- a-InGaZnO₄ at a low density of 4.75 g/cm³, O atom (bonded to 2 In, 1 Ga and 1 Zn; 3.90 Å from the defect) at interstitial H (charge -1; as H on metal; nearest metals In at 1.8 Å, Ga at 2.8 Å, In at 3.1 Å, In at 3.1 Å and Zn at 3.2 Å): LAK on r2SCAN geometries (remark: such values missed their lab check; a learned potential made the glass; usually not the lowest form at this charge) ¹⁷O quadrupole coupling constant (C_Q) -2.13 MHz